Calculated properties

ZnMn₂F₆ (space group P4₂/mnm), (100) face, 3 F termination above ZnMn₂, from the bulk band edges by r2SCAN+U -> electron affinity 3.87 eV
HoVO4 (space group I41/amd), (110) surface, ending in 2 O over HoV, from the bulk band edges by HSE (remark: 4f levels left out) -> electron affinity 4.49 eV
cobalt blue (CoAl₂O₄), (100) face, half a plane of Co termination above 2 O, from the bulk band edges by r2SCAN+U -> electron affinity 1.60 eV
ScNbCo₂Bi₂ (space group Pmn2₁), (001) face, Co termination above ScBi, from the bulk band edges by r²SCAN -> electron affinity 3.20 eV
CaIn2As2 (space group R-3m), (10-11) surface, ending in half a plane of Ca over As, from the bulk band edges by HSE -> electron affinity 2.62 eV
BiPS4 (space group Ibca), (101) surface, ending in BiS4 over S, from the bulk band edges by r2SCAN+rVV10 -> electron affinity 4.37 eV
Y2MnCrO6 (space group P21/c), (10-1) surface, ending in 2 O over O, from the bulk band edges by HSE -> electron affinity 3.33 eV
aluminum tantalate (space group C2/m), (010) face, AlTaO₄ termination above AlTaO₄, from the bulk band edges by HSE -> electron affinity 2.28 eV
Cs₂H₂SiP₄O₁₄ (space group P-1), (100) face, HO₂ termination above O, CsO₃, Cs, 2 P, P, P and 4 O, from the bulk band edges by HSE -> electron affinity 1.06 eV
potassium yttrium tungstate (space group C2/c), (22-1) face, O termination above KWO, from the bulk band edges by HSE -> electron affinity 2.76 eV
HgCdTe2 (space group R3m), (01-18) surface, ending in CdTe (out of HgCdTe2) over HgCdTe2, from the bulk band edges by r2SCAN+rVV10 -> electron affinity 5.24 eV
SrHfVO₅ (space group C2/c), (100) face, O termination above O and SrHfVO, from the bulk band edges by HSE -> electron affinity 2.94 eV
Sr5Sn2P6 (space group Pbam), (010) surface, ending in Sr over P, from the bulk band edges by HSE -> electron affinity 1.46 eV
Sr6GaN5 (space group P63/mcm), (10-11) surface, ending in half a plane of GaN over Sr, from the bulk band edges by HSE -> electron affinity 1.77 eV
SrGaAlTe₄ (space group P4/nbm), (100) face, 2 Te termination above SrGaAl, from the bulk band edges by HSE -> electron affinity 4.30 eV
GaCr3HfSe8 (space group R3m), (01-12) surface, ending in 2 Se over CrSe2, from the bulk band edges by r²SCAN -> electron affinity 5.01 eV
BaNd2CoO5 (space group Immm), (013) surface, ending in CoO over O, from the bulk band edges by r2SCAN+U (remark: 4f levels left out) -> electron affinity 2.11 eV
Ba₃Mn₂IrO₉ (space group R-3m), (10-14) face, 2 O termination above Ba, from the bulk band edges by HSE -> electron affinity 3.50 eV
LaP2 (space group Cc), (010) surface, ending in P over La, from the bulk band edges by r²SCAN -> electron affinity 2.99 eV
CaMn4Si5O15 (space group P-1), (100) surface, ending in MnO over O, from the bulk band edges by r2SCAN+U -> electron affinity 2.48 eV
BeCdSi2P4 (space group I-4), (001) surface, ending in half a plane of CdSi over 2 P, from the bulk band edges by r²SCAN -> electron affinity 3.19 eV
CuAlSeS (space group I2₁2₁2₁), (101) face, Cu termination above Se, from the bulk band edges by r²SCAN -> electron affinity 3.45 eV
ordered W₀.₂₅Mo₀.₇₅S₂ (space group P-6m2), (0001) face, S termination above W, from the bulk band edges by HSE -> electron affinity 4.20 eV
Cu₂GaAlSe₂S₂ (space group C2), (11-1) face, S termination above Al, from the bulk band edges by HSE -> electron affinity 4.13 eV
AgCuHgSiS₄ (space group I-4), (001) face, Ag (out of AgCu) termination above 2 S, from the bulk band edges by r²SCAN -> electron affinity 4.29 eV
Sr₅Mn₂N₆ (space group C2/c), (11-1) face, Sr (out of SrN) termination above N (out of SrN) and Sr, from the bulk band edges by HSE -> electron affinity 2.33 eV
KTlO (space group C2/m), (001) face, Tl termination above O, from the bulk band edges by r²SCAN -> electron affinity 2.69 eV
Mg₂SnSiAs₄ (space group I-4), (110) face, MgSiAs₂ termination above As, from the bulk band edges by HSE -> electron affinity 3.76 eV
AgCuCrF₆ (space group C2/c), (11-1) face, half a plane of Ag termination above F and Cu, from the bulk band edges by r2SCAN+U -> electron affinity 5.30 eV
melilite-type Ba₂CuGe₂O₇, (110) face, Ba termination above 2 O, from the bulk band edges by HSE -> electron affinity 1.46 eV
LaZnPO (space group P4/nmm), (102) surface, ending in ZnO over P, from the bulk band edges by r²SCAN -> electron affinity 3.12 eV
Ag₂Pd(NO₂)₄ (space group P2₁/c), (001) face, O (out of AgN₂O) termination above O, AgN₂ (out of AgN₂O) and 3 O, from the bulk band edges by HSE -> electron affinity 3.95 eV